Calculated properties

| compound | space group | system | method | density of states within about 0.4 eV of the Fermi energy [states/eV per atom] |
|---|---|---|---|---|
| MgSc2Ni | P4/mmm | Pb substitutional on Mg, 1 out of 8 | r2SCAN meta-GGA | 0.684 |